First-principles data

At the DFT-r2SCAN level, O vacancy with 2 added F atoms near the amorphous Al<sub>2</sub>O<sub>3</sub>/amorphous InGaZnO<sub>4</sub> interface (in the amorphous InGaZnO<sub>4</sub>, 0.7 Å away from interface 2) (remark: one site in one model; a lower structure may be missing; not checked against measurements) shows a binding energy (positive if bound) relative to 2 separate atoms of interstitial F 6.3 Å into the amorphous InGaZnO4 (Fermi level at the VBM of amorphous InGaZnO4) of 1.81 eV and a binding energy (positive if bound) relative to 2 separate atoms of interstitial F 6.3 Å into the amorphous InGaZnO4 (Fermi level at mid-gap of amorphous InGaZnO4) of 2.54 eV.